DFT results

formula; symmetry; system; theory; result
orthorhombic RaSrCdSb2; Cmc2_1; -; hybrid DFT (HSE06); "calculated widest DOS gap near the Fermi level EF 0.971 eV; calculated occupied-unoccupied gap 0.971 eV"
rhombohedral GeSb2Te4; R3m; Mn incorporated on the Sb sublattice (site 2 of 2), 1 of 8 replaced; r2SCAN+rVV10; "a-axis lattice constant 4.189 angstrom; lattice constant c 42.51 angstrom; average of the 6 shortest interatomic distances from the doping site 2.930 angstrom; change in cell volume per atom -2.421 %"
ScTa5Nb3; Imm2; -; DFT (PBEsol); cell volume per atom 18 Å^3/atom
Pb8Se3S3; C2/m; -; optB86b-vdW; calculated band gap 0.0 eV